First-principles data

Within transition-state theory on HSE06-D3(BJ)//r2SCAN+rVV10, the reaction NH2* + aniline → NHPh* + NH3 on amorphous Si3N4 with 4.3 NH2 and 4.3 NH per 100 Å² of surface (1.16 nm² cell, gas at 10 Pa) (remark: not checked against measurements; its edge-sharing tetrahedra may be unusually reactive; one patch of a glass that a learned potential made; the slab has a lower form; with estimated vibrations) is found to have an Arrhenius desorption energy E_des of the gaseous product, T = 250 °C of 0.49 eV and a log10 of the desorption rate constant of the gaseous product in s⁻¹ at 250 °C of 11.7.